Calculated properties

Formula; Symmetry; Method; Energy width ΔE of the hyperbolic window [eV]; Average interband ε₂ between 800 and 2500 nm
VMo2Rh3; Cmmm, orthorhombic; r²SCAN; 0.00; 39